First-principles data

Task: estimate the r²SCAN result for Ru (No. 194) (compression ∥ [0001], all other σij = 0).
Answer: shortest Ru–Ru bond length at peak stress among bonds present in the unstrained crystal 2.48 Å and largest separation of initially neighboring ruthenium atoms at the highest stress reached 2.89 Å

Task: estimate the r²SCAN result for RuAl (No. 221) ((110)[1-11] shear loading, all other σij = 0) (remark: past the first instability in r2SCAN).
Answer: shortest Ru–Ru bond length at peak stress among bonds present in the unstrained crystal 2.78 Å, largest separation of initially neighboring ruthenium atoms at the highest stress reached 3.37 Å, shortest Al–Al bond length at peak stress among bonds present in the unstrained crystal 2.78 Å, largest separation of initially neighboring aluminum atoms at the highest stress reached 3.37 Å, smallest ruthenium–aluminum separation at maximum stress between atoms that were neighbours at zero strain 2.53 Å and max. Ru-Al interatomic distance at max. stress (zero-strain neighbor list) 2.83 Å